{"formula": "aqueous-phase Si–O bond scission in the SiO2 cluster model Si(OSiH3)3-OSiH3 by HF in the presence of HCl", "case": "3 additional explicit water molecules, 1 M preassociated etchant, associative pathway", "xc": "ωB97M-V/SMD//B3LYP-D4", "remark": "this method missed its lab check", "electronic energy of the product complex relative to the isolated reactants [kJ/mol]": -50.7}
{"formula": "acid hydrolysis of the Si–O bond in the SiO2 cluster model Si(OSiH3)F2-OSiH3 by aqueous H3O⁺", "case": "plus 4 explicit H2O, etchant conc. 1 M, proceeding associatively", "xc": "ωB97M-V/SMD//B3LYP-D4", "remark": "this method missed its lab check; probably too high, as the hydronium must stay beside the bond", "electronic energy of the product complex relative to the isolated reactants [kJ/mol]": -18.9}
{"formula": "aqueous cleavage of the Si-O bond of Si(SiH3)3-OH (a cluster model of silicon) by F⁻", "case": "plus 3 explicit H2O, etchant conc. 1 M, proceeding associatively", "xc": "ωB97M-V/SMD//B3LYP-D4", "remark": "this method missed its lab check", "electronic energy of the product complex relative to the isolated reactants [kJ/mol]": 15.8}
{"formula": "Sc-O bond-breaking step in the wet etch of Sc(OH)2(H2O)-OSi(OH)3 (cluster model of Sc silicate) by aqueous HF with H3O⁺", "case": "3 additional explicit water molecules, 1 M preassociated etchant, incoming ligand binds to the metal first", "xc": "ωB97M-V/SMD//B3LYP-D4", "remark": "this method missed its lab check; includes the metal's uptake of water; the metal may hold too few waters; forms with a further bridge, which can be much lower, were left out", "electronic energy of the product complex relative to the isolated reactants [kJ/mol]": -216.2}
{"formula": "the aqueous cleavage of the Si-N bond of Si(NHSiH3)2(NH2)-NHSiH3 (a cluster model of silicon nitride) by H3PO4 with H3O⁺", "case": "3 further explicit waters, etchant at 1 mol/L, its parts already together, associative path", "xc": "ωB97M-V/SMD//B3LYP-D4", "remark": "this method missed its lab check", "electronic energy of the product complex relative to the isolated reactants [kJ/mol]": -159.3}
{"formula": "reaction of OH⁻ with the SiGe oxide model cluster Ge(OH)3-OSiH3 in water that breaks the Ge–O bond", "case": "plus 6 explicit H2O, etchant conc. 1 M, proceeding associatively", "xc": "ωB97M-V/SMD//B3LYP-D4", "remark": "this method missed its lab check", "electronic energy of the product complex relative to the isolated reactants [kJ/mol]": -97.5}
{"formula": "the aqueous cleavage of the Si-N bond of SiF3-N(CH3)2 (a cluster model of SiCN) by HF with H3O⁺", "case": "3 further explicit waters, etchant at 1 mol/L, its parts already together, associative path", "xc": "ωB97M-V/SMD//B3LYP-D4", "remark": "this method missed its lab check", "electronic energy of the product complex relative to the isolated reactants [kJ/mol]": -203.5}